Calculated properties

- m-ZrO2, N_{O}–Nb_{Zr} center, charge +1, spin 1/2, on the O site with 3 Zr at a mean 2.09 Å, about C1 symmetry, nucleus: Zr with 6 O at 2.03 to 2.27 Å and 1 N at 2.25 Å, 2.25 Å from the atom with the most spin: HSE06 (remark: not checked against measurements; this charge is never the stable one) quadrupole interaction constant eQV_zz/h for zirconium-91 -26.7 MHz, asymmetry of the EFG tensor 0.55
- ordered Hf0.5Zr0.5O2 in #7, La_{Zr}–Si_{Hf} center, polar orthorhombic phase, Hf and Zr in alternate (001) planes, charge 0, spin 1/2, about C1 symmetry, nucleus: Zr with 7 O at 2.03 to 2.41 Å, 2.05 Å from the atom with the most spin: HSE06 (remark: a lower, rearranged state exists; the sign means little, as η is near 1) quadrupole interaction constant eQV_zz/h for zirconium-91 -30.3 MHz, asymmetry of the EFG tensor 0.98